r²SCAN+rVV10 run on Heusler Co2MnGa, Bi on the Co site, 1 out of 16 finished: energy of substitution = 2.62 eV
LDA run on KVCl6 [F-43m], W substituting for V, 1 in 4 (remark: doubtful) finished: energy of substitution = 0.37 eV